Calculated properties

When tetragonal MnFe [P4/mmm] is calculated with DFT-PBEsol (remark: doubtful), the electronic DOS in a window of about ±0.2 eV centered on the Fermi energy is 1.466 states/eV per atom and the avg. Fermi velocity v$_F$ is 3.285 10⁵ m/s.
When tetragonal La$_{12}$AlGaAs$_2$ [I4/mmm] is calculated with DFT-r2SCAN, the electronic DOS in a window of about ±0.4 eV centered on the Fermi energy is 1.125 states/eV per atom.
When the (100) surface of ZnSnN2 [Pca21] (8.9 Å film) is calculated with DFT-r2SCAN, the EA is 4.9 eV.
We ran rev-vdW-DF2 on boron at the silicon position (site 1 of 3) in trigonal WSiC$_2$ [P3m1] (16.7% B) and found that its electronic DOS in a window of about ±0.4 eV centered on the Fermi energy is 0.335 states/eV per atom.